[r²SCAN+rVV10] Ag4MnO3S (P1): E_f = -0.89 eV/atom
[r²SCAN] TiRu₃B₂ (P6̄2m): volumetric mass density = 9.13 g/cm³, E_hull (compound itself excluded from the hull) = 84 meV/atom, cohesive energy = 6.47 eV/atom, density of states at the Fermi level = 0.59 per eV per atom
[r²SCAN] LiV₄TlC₄₂S₈ (P1): bulk modulus = 88 GPa
[HSE] CdMnSe2 (Pna21): computed minimum direct energy gap = 2.48 eV
[r²SCAN+U] Cr2TiO6 (P21): magnetic moment = 0.44 μB/atom
[r²SCAN+rVV10] HgBeO₂ (Pna2₁): volume = 10.8 Å^3/atom
[r²SCAN] (112̄2) η-Fe₅Si₃ surface: electron work function = 4.61 eV
[r²SCAN] RhTi₄N₃ (R3̄m): volume = 10.9 Å^3/atom
[r²SCAN] Be₆P₃N (P1): shear modulus = 47 GPa, tensile modulus = 122 GPa
[BEEF-vdW against the same mixture relaxed again] CoZnB (Cmcm), compare: mixture: formation energy from competing phases (BEEF-vdW) = 87 meV/atom
[r²SCAN] TaPt₃ (Pm3̄m): shear modulus = 67 GPa, tensile modulus = 186 GPa
[r²SCAN+rVV10] AlCrGeSe₅ (R3m) (remark: the magnetic order is undecided): maximum local magnetic moment = 2.91 μB, μ_0M_s = 0.19 T, absolute value of the spin polarization at EF = 58 %, energy of the lowest non-ferromagnetic order relative to the ferromagnetic state = 0.0 meV per magnetic atom
[r²SCAN+rVV10] CrRuTe₃ (Pm): E_f = -0.36 eV/atom
[r²SCAN] Ca2CoFe2N3 (Pccn): volumetric mass density = 4.26 g/cm³, E_hull (compound itself excluded from the hull) = 96 meV/atom, cohesive energy = 4.64 eV/atom
[r²SCAN+rVV10] (213̄4) PbSnSe₂ surface (R3̄m): γ_surf = 0.37 J/m^2
[r²SCAN] Ca₂PdWO₆ (P2₁/c): magnetic moment = 0.00 μB/atom
[r²SCAN] Rh3F4 (P1): volumetric mass density = 7.54 g/cm³, E_hull (compound itself excluded from the hull) = 75 meV/atom, cohesive energy = 4.14 eV/atom, density of states at the Fermi level = 0.32 per eV per atom
[r²SCAN] CeCrCoB₆ (Imm2) (remark: the magnetic order is undecided): maximum local magnetic moment = 0.40 μB, μ_0M_s = 0.00 T, absolute value of the spin polarization at EF = 0.00 %, energy of the lowest non-ferromagnetic order relative to the ferromagnetic state = -1.6 meV per magnetic atom
[r²SCAN+U+rVV10] CoSbO₃ (P3̄): volumetric mass density = 5.86 g/cm³, E_hull (compound itself excluded from the hull) = 46 meV/atom
[r²SCAN+U] VO (P6̄m2): E_f = -1.76 eV/atom [experiment: VO (face-centred cubic, Fm-3m): formation enthalpy -431.8 kJ/mol (298 K)]
[G0W0@r²SCAN (with r²SCAN's spin-orbit coupling added)] chalcopyrite MgGeSb₂: computed G0W0+SOC direct band gap = 0.94 eV, computed energy of the minimum direct gap above Eg in G₀W₀ with SO coupling = 0.00 eV
[r²SCAN] (0001) Nb₂W₃Mo₄ surface (P3̄m1): γ_surf = 3.29 J/m^2
[r²SCAN] La₂CoBi₄ (P4̄m2): E_f = -0.66 eV/atom
[r²SCAN] La₅Mn₃N₈ (Cmcm): magnetic moment = 0.00 μB/atom
[r²SCAN+rVV10] mixed-valence perovskite CsAuBr₃: magnetic moment = 0.00 μB/atom
[r²SCAN+rVV10] TiWO₅ (P4/nmm): E_f = -2.68 eV/atom
[r²SCAN] Li₄O(O₂) (Fddd): computed band-gap energy = 4.10 eV
[rev-vdW-DF2] SiNBr (Pbca): E_f = -1.01 eV/atom
[r²SCAN] BeSiN2 (Pmc21): E_hull (compound itself excluded from the hull) = -139 meV/atom
[r²SCAN] In₂HfO₅ (P1): computed band-gap energy = 2.03 eV
[r²SCAN+U] Cu3ZnFe8O16 (P-4m2): bulk modulus = 177 GPa
[diffusion Monte Carlo on cohesion (with LDA's fixed nodes, against r²SCAN)] alpha-AlF₃: cohesive energy correction ΔE_coh from diffusion quantum Monte Carlo = 0.06 eV/atom